Calculated properties

When substitutional Mn on the Fe site (Mn_Fe) in K₂FeC₄O₄ (Fddd) (1 in 4) is calculated with DFT (r2SCAN), the total spin magnetic moment of the cell is 1 Bohr magnetons and the largest local magnetic moment (spin contribution) is 0.153 Bohr magnetons. When Cr substituting for Ni in NiSi2 (Fm-3m) (1 in 16) is calculated with rMS-RPBEl (remark: doubtful), the density of states within about 0.4 eV of the Fermi energy is 0.288 states/eV per atom. We ran DFT-LDA on the (0001) face of Au₆GeBi₂ (P3̄m1) (5.8 Å film) (remark: doubtful: it includes the strain energy of another functional's geometry) and found that its surface energy γ is 0.84 J/m2. We ran MACE-MPA-0 (machine-learned potential) on TiNiAl₂ (Cmcm) and found that its lowest ω_opt(Γ) (< 0 if imaginary) is 111.5 cm⁻¹.